Calculated properties

## hexagonal gallium nitride, cadmium atom occupying a gallium lattice site next to a phosphorus atom occupying a nitrogen lattice site, charge 0, spin 1/2, about Cs symmetry, nucleus: Ga with 4 N at 1.93 to 1.95 Å, 4.91 Å from the atom with the most spin, mean of 2 alike
PBEsol on HSE06 geometries results
⁶⁹Ga nuclear quadrupole coupling eQV_zz/h: -5.22 MHz
net spin within the atom's Voronoi cell: 0.004 electrons

## monoclinic gallium(III) oxide, rhenium atom occupying a gallium lattice site, charge +1, spin 3/2, on the Ga site with 6 O at a mean 2.00 Å, about Cs symmetry, nucleus: Ga with 6 O at 1.91 to 2.13 Å, 3.11 Å from the atom with the most spin, mean of 2 alike
DD-PBE0 on HSE06 geometries results
⁶⁹Ga nuclear quadrupole coupling eQV_zz/h: 10.7 MHz
net spin within the atom's Voronoi cell: 0.010 electrons